{"formula": "Zr3AlCa2N4", "sg": "#194", "xc": "r2SCAN meta-GGA", "modulus of rigidity [GPa]": 75, "Young's modulus (Y) [GPa]": 190}
{"formula": "TaRhO4", "sg": "#109", "xc": "r2SCAN+rVV10", "modulus of rigidity [GPa]": 89, "Young's modulus (Y) [GPa]": 240}
{"formula": "NiSeO4", "sg": "Cmcm", "xc": "r2SCAN+U", "modulus of rigidity [GPa]": 49, "Young's modulus (Y) [GPa]": 124}
{"formula": "Bi2Ba2O7", "sg": "#74", "xc": "r2SCAN+rVV10", "modulus of rigidity [GPa]": 57, "Young's modulus (Y) [GPa]": 147}
{"formula": "Bi4Gd4CaO13", "sg": "#12", "xc": "r2SCAN meta-GGA", "modulus of rigidity [GPa]": 17, "Young's modulus (Y) [GPa]": 45}
{"formula": "Ta2Ir2AlSb", "sg": "I-42d", "xc": "DFT (PBEsol)", "modulus of rigidity [GPa]": 83, "Young's modulus (Y) [GPa]": 219}
{"formula": "FeMn4Ge3", "sg": "#162", "xc": "r2SCAN meta-GGA", "modulus of rigidity [GPa]": 60, "Young's modulus (Y) [GPa]": 152}
{"formula": "Al15In16MoSb31Te", "sg": "#8", "xc": "r2SCAN+rVV10", "modulus of rigidity [GPa]": 24, "Young's modulus (Y) [GPa]": 63}